{"compound": "CrB-type HfAl", "method": "DFT-PBEsol", "coherence length without defects [nm]": 920, "product of λ and the phonons' mean square energy [meV²]": 139, "London penetration depth without defects [nm]": 51, "logarithmic mean energy of the phonons that couple [meV]": 12.8}
{"compound": "tolbachite (CuCl₂)", "space_group": "C2/m", "method": "r2SCAN+rVV10", "energy of formation [eV/atom]": -0.80, "lab value": "formation enthalpy = -0.7604 eV/atom (298 K)"}
{"compound": "Cs₃AsO₄", "space_group": "Imm2", "method": "DFT-r2SCAN", "energy of formation [eV/atom]": -1.83, "lab value": "Cs3AsO4 (phase not stated): formation enthalpy = -2.1616 eV/atom (298.15 K)"}
{"compound": "Ba₂SrI₆", "space_group": "Immm", "method": "DFT-r2SCAN", "electronic permittivity": 3.62}